First-principles data

| compound | space group | functional | remark | maximum zone-center phonon frequency (no LO-TO splitting) [cm^-1] |
|---|---|---|---|---|
| TiMo3N2 | Imm2 | MACE-MPA-0 (machine-learned potential) | without LO-TO splitting | 512 |